Simulation summary

Task: estimate the PBEsol result for F at a vacancy of Cu near Cu on Al's site in CuAl (C2/m) (replacing one 4i Al atom whose nearest neighbor is Cu at 2.43 Å, cell with β = 125°) (remark: not checked against measurements).
Answer: formation energy relative to that of off-center F on Al's site, at the 4i Al site whose nearest neighbor is Cu at 2.43 Å -0.38 eV